First-principles data

- hydroxylated α-cristobalite SiO₂(101) with 4.9 single silanols per nm², reaction O-Hf(C5H5)(NMe2)2* + H → O-Hf(C5H5)(NMe2)* + HNMe2 (ligand's removal by a hydrogen atom; following O-H* + HfCp(NMe2)3 → O-Hf(C5H5)(NMe2)2* + HNMe2; the grafted Hf is bonded to one O of the surface), 1.63 nm² cell: rev-vdW-DF2//r²SCAN+rVV10 (remark: not checked against measurements; the surface has already gained unpaired spins) adsorption energy before reaction (negative if bound) -0.66 eV
- biaxially strained H-covered Si(001)-(2×1), ε = −3.0%, reaction Ge2H6(g) + H* → GeH3* + GeH4(g) (exchange with a surface group; the two bonds swap partners) at a surface Si atom, 2.22 nm² cell: r²SCAN+rVV10 (remark: not checked against measurements) adsorption energy before reaction (negative if bound) -0.30 eV, ΔE_rxn from the separated reactants to the separated products -0.14 eV, ΔE_rxn from the separated reactants to the adsorbed products, prior to desorption -0.32 eV, desorption energy of the gaseous product 0.18 eV
- Ge(001)-(2×1) with all other surface sites capped by H, reaction Si2H6(g) → Si2H5* + H* (dissociative adsorption) at the two atoms of one dimer (bare Ge and bare Ge), 2.56 nm² cell: RPBE//r²SCAN+rVV10 (remark: not checked against measurements) adsorption energy before reaction (negative if bound) 0.27 eV, reaction energy relative to the separated reactants -0.89 eV
- hydroxylated β-Ga2O3(010), with 5.8 terminal OH and 5.8 bridging OH per nm², etch step HCl(g) → Cl (on 1 Ga) + H (on 1 OH) (HCl splitting its H-Cl bond, starting over Ga and O), 1.37 nm² cell: HSE06-D3(BJ)//r²SCAN+rVV10 (remark: not checked against measurements) reactant adsorption energy (negative if bound) -0.30 eV, reaction energy from separated reactants to product -1.08 eV, energy of the same dissociation (from the separated reactants to its lowest product found, which may be bonded otherwise than in the equation) -1.30 eV
- H-covered (0001) face of 4H-SiC, reaction CH4(g) + H* → CH3* + H2(g) (exchange with a surface group; the two bonds swap partners) at a surface Si atom, 0.98 nm² cell: ωB97M-V//r²SCAN+rVV10 (remark: not checked against measurements) adsorption energy before reaction (negative if bound) -0.11 eV, ΔE_rxn from the separated reactants to the separated products 0.13 eV, ΔE_rxn from the separated reactants to the adsorbed products, prior to desorption 0.09 eV, desorption energy of the gaseous product 0.04 eV
- Si(001)-(2×1) with all other surface sites capped by H, reaction SiH3Cl(g) → SiH3* + Cl* (dissociative adsorption) at the two atoms of one dimer (bare Ge and bare Ge), 2.36 nm² cell: r²SCAN+rVV10 (remark: not checked against measurements) adsorption energy before reaction (negative if bound) -0.42 eV, reaction energy relative to the separated reactants -1.72 eV
- β-Si₃N₄(0001) with surface densities of 6.0 NH₂/nm² and 6.0 NH/nm², etch step ClF3(g) → ClF2 (near the surface, with no covalent bond to it) + F (held as an anion, near the surface but with no covalent bond to it), with none of the surface's bonds parted (the first reaction of ClF3 near the Si-N back bond (to *NH) of (*N)2(*NH)SiF), 1.50 nm² cell: rev-vdW-DF2//r²SCAN+rVV10 (remark: not checked against measurements) adsorption energy before reaction (negative if bound) -0.49 eV, reaction energy from the separated reactants to the product -0.84 eV
- otherwise H-terminated Si₀.₂₅Ge₀.₇₅(001)-(2×1), reaction Ge2H6(g) → GeH3* + GeH3* (dissociative adsorption) at the two atoms of one dimer (bare Si and bare Si), 2.51 nm² cell: HSE06-D3(BJ)//r²SCAN+rVV10 (remark: not checked against measurements; one random arrangement of the alloy) adsorption energy before reaction (negative if bound) -0.72 eV, best-site reaction energy, separated reactants to product (best of the sites found) -2.83 eV
- hydroxylated monoclinic HfO₂(1̄11) with 2.3×10¹⁴ cm⁻² terminal and 2.3×10¹⁴ cm⁻² bridging OH groups, reaction O-HfI3* + H2O → O-HfI2(OH)* + HI (co-reactant's ligand exchange; following O-H* + HfI4 → O-HfI3* + HI; the grafted Hf is bonded to two O and one OH of the surface), 1.31 nm² cell: r²SCAN+rVV10 (remark: not checked against measurements) adsorption energy before reaction (negative if bound) -1.75 eV, ΔE_rxn from the separated reactants to the separated products 0.19 eV, energy of the separated products relative to the separated reactants, at the best site found 0.03 eV, ΔE_rxn from the separated reactants to the adsorbed products, prior to desorption -0.39 eV, desorption energy of the gaseous product 0.57 eV
- bare tetragonal SrTiO3(001), SrO-ended, etch step *Sr + *OH + HF(g) → *Sr-F + H2O(g) (HF turning OH into H2O, with its F going to Sr; once the site has reacted with 1 HF), 1.21 nm² cell: RPBE//r²SCAN+rVV10 (remark: not checked against measurements) adsorption energy before reaction (negative if bound) -0.98 eV, ΔE_rxn (separated reactants → separated products) -0.64 eV, ΔE_rxn (separated reactants → adsorbed products, before desorption) -1.20 eV, product desorption energy 0.56 eV
- clean 2×1 surface of pseudomorphic Si₀.₇₅Ge₀.₂₅(001) with the Si in-plane lattice parameter (in-plane strain −1.0%), reaction Si2H6(g) → Si2H5* + H* (dissociative adsorption; Si2H5 goes to the Ge atom and H to the Si atom) at the two atoms of one dimer (bare Si and bare Ge), 2.36 nm² cell: HSE06-D3(BJ)//r²SCAN+rVV10 (remark: not checked against measurements; one random arrangement of the alloy) adsorption energy before reaction (negative if bound) -0.83 eV, reaction energy relative to the separated reactants -2.32 eV
- bare amorphous InGaZnO4, reaction NH3 → NH2* + H* (dissociative adsorption), 1.16 nm² cell: HSE06-D3(BJ)//r²SCAN+rVV10 (remark: not checked against measurements; one patch of a glass that a learned potential made) reactant adsorption energy (negative if bound) -1.60 eV, reaction energy relative to the separated reactants -1.40 eV, reaction energy (from the separated reactants to the product, at the best site found) -1.60 eV